Calculated properties

## the gas-phase reaction ZnH(OMe) → Zn + MeOH
PBE0-D3(BJ) results
remark: not checked against measurements
one-step activation enthalpy at 298 K: 248.9 kJ mol⁻¹
entropy of activation at 298 K and 1 bar (one step): 15 J/(mol K)

## the gas-phase protolysis NbCl5 + HI → NbCl4I + HCl
r²SCAN-D4//ωB97X-D3(BJ) results
remark: the same calculation in ωB97M-V missed its lab check on activation energies
ΔH‡(298 K) relative to separated reactants on the singlet surface: 17.3 kJ mol⁻¹